Calculated properties

With the study of adsorption in HSE06 (starting from r2SCAN's structures), we obtain for the (201̄) facet of alpha-Ga₄GeO₈ [C2/m] (slab: large) a NH₃ adsorption energy (HSE06) of -1.40 eV.

With the study of adsorption in HSE06 (starting from r2SCAN's structures), we obtain for the (11-20) surface of GaAlSb2 [R3m] (slab: large) a NH₃ adsorption energy (HSE06) of -1.39 eV.

With the study of adsorption in HSE06 (starting from r2SCAN's structures), we obtain for the (110) facet of NiLiSbO₄ [P4₁22] (slab: large) a NH₃ adsorption energy (HSE06) of -0.90 eV.